Calculated properties

BaMgZn2Al2 in P-3m1, neutral Mg vacancy, 24-atom cell, from the pure elements
functional: DFT-PBEsol
remark: doubtful
formation enthalpy: 1.15 eV

Hf2Ti3Rh in R-3m, neutral Hf-on-Rh antisite, 24-atom cell, from the pure elements
functional: PET-OMAD-S (machine-learned potential)
formation enthalpy: 2.98 eV